Task: estimate the RPBE result for gallium monophosphide (GaP) (P6_3mc) (wurtzite structure, in tension along [0001], other stresses relaxed).
Answer: true stress in tension at 1% strain 1.54 GPa, true stress in tension at 2.5% strain 3.69 GPa, true stress in tension at 5% strain 6.86 GPa, true stress in tension at 7.5% strain 9.48 GPa, true stress in tension at 10% strain 11.4 GPa and true stress in tension at 12.5% strain 12.4 GPa

Q: What does RPBE give for an ordered alloy with Ti substituting for 1 of 16 W atoms in wolfram (W) (Im-3m) (neutral W15Ti cell of symmetry Pm-3m, in tension along [100], other stresses relaxed)?
A: The true stress in tension at 15% strain is 28.6 GPa, the true stress in tension at 16.1% strain is 28.6 GPa, the true stress in tension at 17.5% strain is 28.5 GPa and the true stress in tension at 20% strain is 26.2 GPa.

Q: What does DFT-r2SCAN give for IrAl3 (P6_3/mmc) (Na3As-type structure, in tension along [10-10], other stresses relaxed)?
A: The true stress in tension at 1% strain is 1.29 GPa, the true stress in tension at 2.5% strain is 3.46 GPa, the true stress in tension at 5% strain is 5.89 GPa, the true stress in tension at 7.5% strain is 8.00 GPa, the true stress in tension at 10% strain is 10.4 GPa and the true stress in tension at 12.5% strain is 12.4 GPa.

Task: estimate the RPBE result for gallium sesquioxide (Ga2O3) (R-3c) (corundum-type structure, in tension along [2-1-10], other stresses relaxed) (remark: past the first instability in r2SCAN).
Answer: true stress in tension at 11.2% strain 17.4 GPa, true stress in tension at 11.9% strain 16.9 GPa and true stress in tension at 12.5% strain 15.9 GPa